crystal; symmetry; system; theory; ΔE_sub [eV]
AlB2-type HfB2; P6/mmm; Zr substituting for Hf, 1 in 8; LDA+SOC; 0.04